Compound  Space group  Case  Method  Remark  Result
a-InZnO (In:Zn = 1:1)  -  O atom (bonded to 3 In and 1 Zn; 3.05 Å from the defect) at an O vacancy holding one H (charge +1; as H on metal; the missing O was bonded to 3 In; nearest metals In at 1.9 Å, In at 2.3 Å, In at 2.6 Å, Zn at 3.3 Å and Zn at 3.3 Å)  HSE06 on r2SCAN geometries  such values missed their lab check; a learned potential made the glass; includes a lasting rearrangement of the glass  ¹⁷O quadrupolar coupling constant C_Q -2.60 MHz
a-GaZnO (Ga:Zn = 1:5)  -  Zn atom (bonded to 4 O; 2.82 Å from the defect) at an O vacancy (charge 0; the missing O was bonded to 1 Ga and 3 Zn; nearest metals Ga at 1.5 Å, Zn at 1.6 Å, Zn at 2.7 Å, Zn at 2.8 Å and Zn at 3.1 Å)  HSE06 on r2SCAN geometries  such values missed their lab check; a learned potential made the glass  zinc-67 quadrupolar coupling C_Q -28.5 MHz
O vacancy close to the Ge(001)/GeO2 interface  -  1.9 Å into the amorphous GeO2 from interface 1, total charge 0, reaction: Ge-Ge + HF → Ge-F + H-Ge  r2SCAN+rVV10 + transition-state theory with a kT/h prefactor  one path at one site in one model; an end point may not be fully relaxed; the products have a lower arrangement; not checked against measurements  log10 of the reverse-reaction rate per second with zero-point vibrational energy correction, 125 °C -2.1; log10 of the reverse-reaction rate per second with zero-point vibrational energy correction, 400 °C 4.3
β-Si3N4(0001) with 6.0 NH2 and 6.0 NH per nm²  -  Si atom (in a molecule with no bond to the surface; bonded to 4 O) of intact adsorbed Si(OEt)4, coverage 0.67 per nm²  HSE06 ΔSCF on r2SCAN+rVV10 geometries  not checked against measurements  core-level Si 2p3/2 binding-energy shift (relative to Si bonded to 4 O in gaseous Si(OEt)4) -0.61 eV
InP  F-43m  ordered Be-for-In substitution (1 per 8 In sites), charge-neutral In7BeP8 cell with F-43m symmetry, sheared on the (111) plane in the [11-2] direction, remaining stresses relaxed to zero  DFT-r2SCAN  -  d(Be–P) of the most stretched bond at shear strain γ = 17.5% 2.311 angstrom; d(Be–P) of the most stretched bond at shear strain γ = 21% 2.325 angstrom; d(Be–P) of the most stretched bond at shear strain γ = 24.5% 2.341 angstrom; d(Be–P) of the most stretched bond at shear strain γ = 28% 2.359 angstrom; d(Be–P) of the most stretched bond at shear strain γ = 31.5% 2.380 angstrom; d(Be–P) of the most stretched bond at shear strain γ = 35% 2.405 angstrom
ScAl3  Pm-3m  Zn randomly substituted for Al, 16% of Al sites, equivalent to 12.0 per 100 total lattice sites  DFT-PBEsol  -  N(E_F) 0.33 states/(eV atom)
HfB2  P6/mmm  W migration by the vacancy mechanism, on Hf's site, paired with a vacancy of Hf, rich limits set by the pure elements or spontaneous vacancies, ignoring other compounds  RPBE on r2SCAN geometries  the same calculation in r2SCAN missed its lab check; may not be converged with the cell's size; a lower path may be missing; diffusion in real samples may be far faster  activation energy of diffusion with equilibrium vacancies, Hf-rich 10.47 eV; activation energy of diffusion with equilibrium vacancies, B-rich 7.53 eV
substitutional copper (Cu_In) near the interface in an amorphous HfO2-on-In3GaZn2O8 stack, both layers amorphous  -  0.6 Å into the amorphous In3GaZn2O8 from interface 2, at a site bonded to 6 O, Fermi level at the VBM of amorphous In3GaZn2O8, against fcc Cu and tetragonal In  DFT-r2SCAN  one site in one model; not converged with the cell's size; not checked against measurements  formation energy of the defect with charge q = 0 3.68 eV